First-principles data

[ωB97X-D3(BJ)] gaseous In(MeCp)⁻, doublet, anion of: (methylcyclopentadienyl)indium (remark: more diffuse functions might bind the anion more; the ion is at best metastable): stockholder (Hirshfeld) charge on In = -0.29 e, q_Hirshfeld(MeCp) = -0.71 e, unpaired spin population on indium from Hirshfeld analysis = 0.85, integrated Hirshfeld spin density on the methylcyclopentadienyl ligand = 0.15
[ωB97X-D3(BJ)] gaseous InCl2(NEt2), name: dichloro(diethylamido)indium: stockholder (Hirshfeld) charge on In = 0.63 e, lowest Hirshfeld (stockholder) charge at any one chlorine centre = -0.27 e, most positive Hirshfeld charge on a single Cl atom = -0.25 e, diethylamido (NEt2) Hirshfeld group charge = -0.11 e
[ωB97X-D3(BJ)] gaseous InBr3(PMe3), name: tribromo(trimethylphosphine)indium: stockholder (Hirshfeld) charge on In = 0.37 e, Hirshfeld charge on each Br atom = -0.27 e, Hirshfeld charge on the trimethylphosphine ligand = 0.45 e
[ωB97X-D3(BJ)] gaseous InMe(OH)2, name: dihydroxo(methyl)indium: stockholder (Hirshfeld) charge on In = 0.74 e, Hirshfeld charge on the CH₃ ligand = -0.11 e, Hirshfeld (stockholder) charge on each hydroxo group = -0.31 e
[ωB97X-D3(BJ)] gaseous InMe2(Me-amd), name: (N,N'-dimethylacetamidinato)dimethylindium: stockholder (Hirshfeld) charge on In = 0.58 e, Hirshfeld charge per methyl ligand = -0.19 e, Hirshfeld charge on the N,N'-dimethylacetamidinato ligand = -0.18 e
[ωB97X-D3(BJ)] gaseous In(NH2)⁺, doublet, cation of: amidoindium: stockholder (Hirshfeld) charge on In = 0.77 e, stockholder (Hirshfeld) charge on the amido ligand = 0.23 e, unpaired spin population on indium from Hirshfeld analysis = 0.02, amido ligand spin population (Hirshfeld) = 0.98
[ωB97X-D3(BJ)] gaseous InCl(AsH3)⁻, doublet, anion of: (arsine)chloroindium: stockholder (Hirshfeld) charge on In = -0.42 e, stockholder (Hirshfeld) charge on Cl = -0.50 e, Hirshfeld charge on the arsine ligand = -0.09 e, unpaired spin population on indium from Hirshfeld analysis = 0.88, unpaired spin population on chlorine from Hirshfeld analysis = 0.04, Hirshfeld spin population on the arsine ligand = 0.08
[ωB97X-D3(BJ)] gaseous In(OH2), name: aquaindium: stockholder (Hirshfeld) charge on In = -0.12 e, Hirshfeld charge on the aqua ligand = 0.12 e, unpaired spin population on indium from Hirshfeld analysis = 0.97, Hirshfeld spin population on the aqua ligand = 0.03
[ωB97X-D3(BJ)] gaseous InH2(OSiMe3), name: dihydrido(trimethylsiloxo)indium: stockholder (Hirshfeld) charge on In = 0.60 e, q_Hirshfeld of each terminal H on the central In = -0.12 e, Hirshfeld charge on the trimethylsiloxo ligand = -0.34 e
[ωB97X-D3(BJ)] gaseous InCl(OH), name: chloro(hydroxo)indium: stockholder (Hirshfeld) charge on In = 0.54 e, stockholder (Hirshfeld) charge on Cl = -0.28 e, OH group charge (Hirshfeld) = -0.27 e, unpaired spin population on indium from Hirshfeld analysis = 0.67, unpaired spin population on chlorine from Hirshfeld analysis = 0.15, Hirshfeld ρs(OH ligand) = 0.18
[ωB97X-D3(BJ)] gaseous InEt(hmds)⁺, singlet, cation of: (bis(trimethylsilyl)amido)(ethyl)indium: stockholder (Hirshfeld) charge on In = 0.79 e, q_Hirshfeld(Et) = 0.06 e, Hirshfeld charge on the bis(trimethylsilyl)amido ligand = 0.16 e
[ωB97X-D3(BJ)] gaseous InF2I⁺, doublet, cation of: difluoroiodoindium: stockholder (Hirshfeld) charge on In = 1.00 e, Hirshfeld charge on each F atom = -0.26 e, stockholder (Hirshfeld) charge on I = 0.53 e, unpaired spin population on indium from Hirshfeld analysis = 0.02, spin population (Hirshfeld) of each fluorine atom = 0.00, unpaired spin population on iodine from Hirshfeld analysis = 0.97
[ωB97X-D3(BJ)] gaseous InCl(PH3)⁻, doublet, anion of: chloro(phosphine)indium: stockholder (Hirshfeld) charge on In = -0.43 e, stockholder (Hirshfeld) charge on Cl = -0.51 e, Hirshfeld fragment charge q(phosphine) = -0.06 e, unpaired spin population on indium from Hirshfeld analysis = 0.89, unpaired spin population on chlorine from Hirshfeld analysis = 0.04, integrated Hirshfeld spin density on the phosphine ligand = 0.07
[ωB97X-D3(BJ)] gaseous In(C5Me5)Me2, name: dimethyl(pentamethylcyclopentadienyl)indium: stockholder (Hirshfeld) charge on In = 0.55 e, Hirshfeld charge on the pentamethylcyclopentadienyl ligand = -0.20 e, least positive Hirshfeld charge on one methyl ligand = -0.19 e, highest Hirshfeld charge on any one methyl ligand = -0.17 e
[ωB97X-D3(BJ)] gaseous InH3(PMe3), name: trihydrido(trimethylphosphine)indium: stockholder (Hirshfeld) charge on In = 0.18 e, q_Hirshfeld of each terminal H on the central In = -0.18 e, Hirshfeld charge on the trimethylphosphine ligand = 0.35 e
[ωB97X-D3(BJ)] gaseous In(NH2)2⁻, singlet, anion of: diamidoindium: stockholder (Hirshfeld) charge on In = -0.13 e, Hirshfeld charge per amido ligand = -0.43 e